Calculated properties

[r2SCAN molecular dynamics] initially bare α-quartz SiO2(0001), closed by siloxane bridges, then modified (added HCl: 3.5 per nm²), recoil ejection of OH from the surface, kick along the outward normal to the group OH as a whole, which has 1 O-Si bond to the surface and whose O lies 0.72 Å below the highest atom, 1.44 nm² cell at 0 K, one trajectory after a recoil of 6.983 eV: change in OH height from 0 to 6.38 fs = 0.53 angstrom, change in OH height from 0 to 14.39 fs = 1.05 angstrom, change in OH height from 0 to 24.89 fs = 1.52 angstrom, change in OH height from 0 to 41.39 fs = 2.03 angstrom, change in OH height from 0 to 62.39 fs = 2.51 angstrom